* tetragonal SnZnLi2Te4 in I-42m: HSE06+D3 ΔHf -0.62 eV atom⁻¹